DFT results

## NaMgVO4 (space group Pnma)
r²SCAN results
mass per unit volume: 3.27 g/cm3
energy above the convex hull of competing phases: 0 meV atom⁻¹
E_coh per atom: 5.36 eV/atom

## CsFe(CN)3 (space group Fm-3m)
r²SCAN+rVV10 results
mass per unit volume: 3.25 g/cm3
E_coh per atom: 5.60 eV/atom

## magnesium gallate (MgGa2O4) (space group R3m)
r²SCAN results
mass per unit volume: 5.23 g/cm3
E_coh per atom: 5.04 eV/atom
measured: MgGa2O4 (spinel, Fd-3m): density 5.317 g/cm³ (single crystal, X-ray density)

## ScTiSb (space group Cmcm)
r²SCAN+rVV10 results
mass per unit volume: 5.47 g/cm3
energy above the convex hull of competing phases: 34 meV atom⁻¹
E_coh per atom: 4.77 eV/atom
density of states at the Fermi level: 0.72 per eV per atom

## chalcopyrite CuBSe2
r²SCAN+rVV10 results
mass per unit volume: 5.77 g/cm3
energy above the convex hull of competing phases: 33 meV atom⁻¹
E_coh per atom: 4.15 eV/atom

## Rb3Pb2F11 (space group I4/mmm)
r²SCAN results
mass per unit volume: 4.55 g/cm3
energy above the convex hull of competing phases: 35 meV atom⁻¹
E_coh per atom: 3.62 eV/atom

## Na3SbS4 (space group R3c)
r²SCAN results
mass per unit volume: 2.85 g/cm3
E_coh per atom: 3.14 eV/atom

## Sr2(O2)Cl2 (space group C2/m)
r²SCAN+rVV10 results
mass per unit volume: 3.57 g/cm3
energy above the convex hull of competing phases: 113 meV atom⁻¹
E_coh per atom: 4.48 eV/atom

## Lu3InSe6 (space group R-3)
r²SCAN+rVV10 results
mass per unit volume: 7.02 g/cm3
energy above the convex hull of competing phases: 44 meV atom⁻¹
E_coh per atom: 4.96 eV/atom

## LiTlO2 (space group I41/amd)
r²SCAN results
mass per unit volume: 8.46 g/cm3
energy above the convex hull of competing phases: 33 meV atom⁻¹
E_coh per atom: 3.57 eV/atom

## barium pyrovanadate (Ba2V2O7) (space group P-1)
r²SCAN results
mass per unit volume: 4.50 g/cm3
energy above the convex hull of competing phases: -19 meV atom⁻¹
E_coh per atom: 6.08 eV/atom

## CsCaPt5Sb2 (space group P4/mmm)
r²SCAN+rVV10 results
mass per unit volume: 11.23 g/cm3
E_coh per atom: 4.97 eV/atom
density of states at the Fermi level: 0.436 per eV per atom